Calculated properties

Within LAK on r2SCAN geometries, an In atom (bonded to 5 O and 1 H; to 5 O without the defect; 2.02 Å from the defect) at interstitial H (charge -1; as H on metal; nearest metals In at 1.9 Å, In at 2.0 Å, Zn at 2.2 Å, Ga at 3.2 Å and Zn at 3.3 Å) in amorphous InGaZnO4 with a low mass density of 5.53 g cm⁻³ (remark: such values missed their lab check, which had only other elements; a learned potential made the glass; usually not the lowest form at this charge) is found to have a nuclear quadrupole interaction constant C_Q(¹¹⁵In) of -162 MHz.